## α-cristobalite SiO2 cut along the (101) plane and hydroxylated to 4.9 Q³ Si–OH groups per nm², etch step (*O)3Si(CF3) + H2O(g) → (*O)3Si(OH) + CHF3(g) (H2O replacing CF3), 1.63 nm² cell
HSE06-D3(BJ)//r2SCAN+rVV10 with a ωB97M-V cluster correction results
remark: r2SCAN+rVV10 missed its lab check on barriers; a higher saddle may lie on the way
energy barrier from the adsorbed reactants to the transition state: 1.67 eV
transition-state energy relative to the separated reactants: 1.14 eV
reverse activation energy relative to the adsorbed products: 2.92 eV

## amorphous Al2O3 with 7.2 OH/nm², reaction SiMe2(NMe2)2 → SiMe2(NMe2)* + NMe2* (SiMe2(NMe2)2 = bis(dimethylamino)dimethylsilane), 1.11 nm² cell
optB88-vdW//r2SCAN+rVV10 results
remark: r2SCAN+rVV10 missed its lab check on barriers; one patch of a glass that a learned potential made; other bonds change too; the saddle covers only part of the step; the slab has a lower form
Ea from the adsorbed state: 1.80 eV
transition-state energy relative to the separated reactants: 0.23 eV

## otherwise clean Si(001)-(2×1) surface, reaction PH* → P* + H* (decomposition of an adsorbed fragment; the group's H moves to a surface Si atom that is bonded to its site) bridging neighbouring atoms of two dimers in one row (Si and Si), 2.36 nm² cell
HSE06-D3(BJ)//r2SCAN+rVV10 results
remark: r2SCAN+rVV10 missed its lab check on barriers; a state with two lone dangling bonds may have a lower, spin-polarized form; other bonds change too; the path was followed in a higher electronic state; the surface rearranged as it relaxed
activation barrier from the start of the path: 1.10 eV
reverse barrier: 1.09 eV

## hydroxylated monoclinic ZrO2(-111), with 4.5 bridging OH per nm², reaction O-H* + WF6 → O-WF5* + HF (first ligand exchange), 1.33 nm² cell
rev-vdW-DF2//r2SCAN+rVV10 results
remark: r2SCAN+rVV10 missed its lab check on barriers; other bonds change too
activation barrier (from the start of the path): 0.79 eV
transition-state energy relative to the separated reactants: -1.44 eV
reverse activation energy relative to the adsorbed products: 1.16 eV

## Ge(111), with one Cl on each top Ge atom, etch step (*Ge)3GeCl + HCl(g) → (*Ge)2GeCl2 + *GeH (HCl breaking the Ge-Ge back bond), 1.25 nm² cell
RPBE//r2SCAN+rVV10 results
remark: r2SCAN+rVV10 missed its lab check on barriers
intrinsic activation energy (relative to the adsorbed reactant): 3.13 eV
transition-state energy relative to the separated reactants: 3.18 eV
reverse barrier: 1.13 eV
overall activation barrier (maximum energy increase from any state to a subsequent one): 3.18 eV

## otherwise clean Si(001)-(2×1) surface, reaction F* + H* → HF(g) (recombinative desorption) at the two atoms of one dimer (Ge-F and Ge-H), 2.36 nm² cell
rev-vdW-DF2//r2SCAN+rVV10 results
remark: r2SCAN+rVV10 missed its lab check on barriers
activation barrier: 1.51 eV
reverse activation energy from the adsorbed products: 0.42 eV

## bare Ru(0001), reaction Cl* + SiH3* → SiH3Cl (ligand's removal by a reducing agent's fragment; following SiH3Cl → SiH3* + Cl*; the grafted Si is bonded to three Ru of the surface), 1.01 nm² cell
rev-vdW-DF2//r2SCAN+rVV10 results
remark: not checked against measurements; other bonds change too
activation barrier from the start of the path: 0.81 eV
reverse activation energy from the adsorbed products: 0.11 eV

## W(110) with its terrace covered by 0.9 Cl per nm², etch step *WO2 + *Cl → WO2Cl(g) (the W is an adatom, and takes Cl from the terrace), 1.13 nm² cell
RPBE//r2SCAN+rVV10 results
remark: not checked against measurements; a higher saddle may lie on the way
activation barrier: 1.06 eV
reverse activation energy from the adsorbed products: 0.31 eV